orthorhombic ScAlSe3 (No. 62) was studied in r2SCAN+rVV10, where its mean on site force constant (Sc) equals 128 N/m, its mean on site force constant (Al) equals 174 N/m and its mean on site force constant (Se) equals 124 N/m.
hexagonal Sr3GaN3 (No. 176) was studied in DFT (r2SCAN), where its mean on site force constant (Sr) equals 108 N/m, its mean on site force constant (Ga) equals 269 N/m and its mean on site force constant (N) equals 144 N/m.
rhombohedral Ba7Pt(BO3)6 (No. 148) was studied in DFT (r2SCAN), where its mean on site force constant (Ba) equals 107 N/m, its mean on site force constant (Pt) equals 611 N/m, its mean on site force constant (B) equals 589 N/m and its mean on site force constant (O) equals 291 N/m.
Within DFT (r2SCAN), orthorhombic ZnGaON (No. 29) is found to have a mean on site force constant (Zn) of 167 N/m, a mean on site force constant (Ga) of 315 N/m, a mean on site force constant (O) of 199 N/m and a mean on site force constant (N) of 315 N/m.